CrF(OH)3(H2O)2⁻ (aq), six-coordinate octahedral, total spin 3/2 by ωB97M-V/SMD//B3LYP-D4 with 12 explicit outer waters → total intrinsic atomic orbital (IAO) charge on the outer waters -0.45 e
atomic Cl adsorbed on Ru(0001), with a quarter layer of O in hcp hollows (2×2), surface concentration 0.99E14 cm-2 by RPBE (remark: not checked against measurements) → binding energy to the surface (negative if bound) -2.88 eV, adsorption energy relative to ½ Cl2 -1.58 eV
SiMe3(OH) adsorbed on hydroxylated monoclinic ZrO2(-111), with 4.5 bridging OH per nm², coverage 0.75 per nm², reacted: split into SiC3H9O (on Zr) and H (on O), 1 O-H bond opened by rev-vdW-DF2//r²SCAN+rVV10 (remark: not checked against measurements; other products may be lower) → reactive adsorption energy relative to the gas-phase molecule (negative = exothermic) -1.47 eV
the gas-phase dissociative ionization e⁻ + GeH2Me → GeHMe + H⁺ + 2 e⁻ by ωB97M-V//ωB97X-D3(BJ) (remark: not checked against measurements) → thermochemical threshold E_th(0 K) 15.76 eV
amorphous In-Ga-Zn oxide (In:Ga:Zn = 5:1:6), Ga atom (with a share of the trapped electrons; neighbours O at 1.81 and 1.87 Å; nearest metal In at 2.80 Å; 2.3 Å from the defect) at an O vacancy holding one H (charge -1; as H on metal; the missing O was bonded to 1 In, 1 Ga and 2 Zn; nearest metals Zn at 2.0 Å, In at 2.1 Å, Zn at 2.3 Å, Ga at 2.4 Å and Zn at 2.9 Å) by HSE06 on r²SCAN geometries (remark: such values missed their lab check; a learned potential made the glass; it may ionize in a larger cell; metals trap two of the electrons, and in HSE06 such forms are almost never as stable as charge +1) → NQCC C_Q for Ga-71 51.0 MHz, electric-field-gradient (EFG) asymmetry η 0.33
S adatom on amorphous SiO2 with 4.1 OH/nm², surface concentration 0.69E14 cm-2 by r²SCAN+rVV10 (remark: one small patch, and a learned potential made the glass; the surface is metastable, as it has a lower form; a bond of the surface opens) → substrate deformation energy E_def,sub 4.46 eV, interaction energy of the strained adsorbate and surface in the distortion/interaction analysis -6.05 eV, non-local van der Waals contribution to the adsorption energy -0.13 eV, ΔZPE_ads 0.06 eV, maximum adsorbate vibrational wavenumber (harmonic approximation) 855 1/cm
Ti-substituted SrTiO3 perovskite (1 Ti replacing Sr, 1 Sr vacancy, 8-f.u. cell), lowest in energy of the arrangements tried, cell shape and volume relaxed, space group P1 by r²SCAN+rVV10 (remark: not checked against measurements; functionals give different space groups) → average bond length at the Sr sites 2.663 Å, shortest Sr–ligand distance 2.422 Å, effective coordination number of Sr 9.9, max. Sr displacement from ideal site 0.42 Å, average bond length at the Ti sites 1.929 Å, shortest Ti–ligand distance 1.779 Å
SiMe3(OEt) adsorbed on amorphous Al2O3 with 7.2 OH per nm², coverage 0.90 × 10¹⁴ cm⁻², molecular state by HSE06-D3//r²SCAN+rVV10 (remark: not checked against measurements; one small patch, and a learned potential made the glass; the surface is metastable, as it has a lower form) → binding energy to the surface (negative if bound) -1.21 eV
gas-phase MoO3 fragmenting into MoO2 and atomic oxygen by ωB97M-V//ωB97X-D3(BJ) (remark: not checked against measurements) → BDE(0 K) 5.70 eV
cubic Al (space group No. 225), impurity-diffusion jump of one antimony atom into a neighboring aluminum vacancy, jump vector (0, 0.5, 0.5) in fractional coordinates, jump length 2.83 Å by r²SCAN + a wind-force scattering model (remark: this method missed its lab check) → electron-wind coefficient K = Z*_wind ρ for current along the jump (negative for a push along the electron flow) -309 μΩ cm
oxygen vacancy near the a-HfO2/a-InGa3Zn2O8 interface, 0.1 Å deep in the a-HfO2 layer measured from interface 2, bonded to 2 Hf, 1 In and 1 Zn by r²SCAN (remark: one site in one model; one charge is only metastable; not converged with the cell's size; the same calculation in HSE06 missed its lab check) → Fermi level above the amorphous InGa3Zn2O8 VBM at which charge states +1 and 0 have equal formation energy 1.73 eV
Si(100)-(2×1):H with one H on each dimer atom, etch step (*Si)2(*SiH)Si(OH) + H2O(g) + NH3(g) → (*Si)2Si(OH)2 + *SiH2 + NH3(g) (H2O breaking the Si-Si dimer bond, with NH3 as the proton's relay), surface area of 1.18 nm² per cell by r²SCAN+rVV10 → new Si–O bond length in the product 1.65 Å, new Si–H bond length in the product 1.48 Å
LaF3(s) (space group P-3c1), etch reaction LaF3(s) + H(Me2amd)(g) → LaF2(Me2amd)(g) + HF(g) (Me2amd = N,N'-dimethylacetamidinate) by ωB97M-V//r²SCAN+rVV10 (remark: only r2SCAN+rVV10 has a lab check's verdict) → energy of the overall reaction per atom removed 5.08 eV
the aqueous equilibrium [Fe(C3H4N2)(H2O)5]²⁺ ⇌ [Fe(C3H4N2)(OH)(H2O)4]⁺ + H⁺, ligand, in any protonation state: imidazole by ωB97M-V/SMD//B3LYP-D4 with 12 explicit outer waters (remark: this method missed its lab check; the method's mean absolute error on like measurements is 1.6 log units) → pK_a at 25 °C 9.4, standard reaction free energy ΔG° at 25 °C 53.8 kJ mol⁻¹
SeZn, In incorporated on the Zn sublattice, using elemental reference phases for the atomic chemical potentials by r²SCAN with HSE06 band edges (remark: not checked against measurements) → ΔH_f (E_F = E_VBM + E_g/2) 0.43 eV, ground-state defect charge for E_F − E_V = E_g/2 1 e
AlN, Sb incorporated on the Al sublattice, defects of charge -2 at 1×10²⁰ cm⁻³, no scattering by free electrons or holes, mean over crystal directions by PBEsol (partly with r²SCAN force constants) + T-matrix and Boltzmann transport (remark: the same calculation in r2SCAN missed its lab check on dopants that give free carriers; the defect's scattering is probably a little low; from a small supercell, whose images affect the defect strongly) → lattice thermal conductivity at room temperature with defect scattering from force-constant changes only 98.3 W/(m·K)